Computed values

monoclinic Sn₂In₂AuSb [P2/c] (superlattice with 2/2 periodicity) was studied in r2SCAN meta-GGA, where its mean distance from In to its 3 nearest neighbours equals 2.944 Å and its mean distance from Sn to its 3 nearest neighbours equals 2.960 Å.